Simulation summary

Task: estimate the r²SCAN+rVV10 result for Cu₂GeSiTe₄ [#42].
Answer: DOS at the Fermi level 0.030 per eV per atom

Q: What does r2SCAN give for Fe₃Sb [#225]?
A: The DOS at the Fermi level is 0.71 per eV per atom.

Q: What does r2SCAN give for Mn₃Zr₃S₈ [#166]?
A: The DOS at the Fermi level is 0.29 per eV per atom.

Task: estimate the r2SCAN result for La₂Cu₃InSn₄ [#115].
Answer: DOS at the Fermi level 0.16 per eV per atom

Q: What does r2SCAN give for MgPdIn₄ [#140]?
A: The DOS at the Fermi level is 0.40 per eV per atom.

Task: estimate the r2SCAN result for CaPd2Sn [Pmmn].
Answer: DOS at the Fermi level 0.38 per eV per atom

Q: What does r2SCAN give for Ti₂CuAu₂ [#12]?
A: The DOS at the Fermi level is 0.51 per eV per atom.

Q: What does r2SCAN give for Ba₅Al₂Sn₅ [#12]?
A: The DOS at the Fermi level is 0.40 per eV per atom.

Task: estimate the r2SCAN result for LaRh₂B₂ [#139].
Answer: DOS at the Fermi level 0.30 per eV per atom

Q: What does r2SCAN give for Cu5AgZn6 [Cmmm]?
A: The DOS at the Fermi level is 0.23 per eV per atom.

Q: What does r²SCAN+U give for Cu₂AsO₄ [#141]?
A: The DOS at the Fermi level is 0.40 per eV per atom.

Task: estimate the r2SCAN result for Mg₂AgZn₂ [#15].
Answer: DOS at the Fermi level 0.26 per eV per atom

Q: What does r2SCAN give for ScRuZn [#107]?
A: The DOS at the Fermi level is 0.61 per eV per atom.

Task: estimate the r2SCAN result for Sc4Ir5Zn [P4/mmm].
Answer: DOS at the Fermi level 0.22 per eV per atom

Task: estimate the r²SCAN+rVV10 result for Zn₃MnCr₈Te₁₆ [#160].
Answer: DOS at the Fermi level 0.030 per eV per atom

Task: estimate the r2SCAN result for SrNi4Si2 [I4/mcm].
Answer: DOS at the Fermi level 0.55 per eV per atom